DFT results

| compound | symmetry | functional | remark | piezoelectric matrix element e34 (stress-charge form) [C m⁻²] | piezoelectric matrix element e36 (stress-charge form) [C m⁻²] |
|---|---|---|---|---|---|
| Al7Bi4FeO18 | P2 | r2SCAN+U and HSE06 | signs depend on the cell's orientation | 0.04 | -0.04 |
| Bi6HfO16P2 | C2 | r²SCAN | signs depend on the cell's orientation | 1.01 | -0.54 |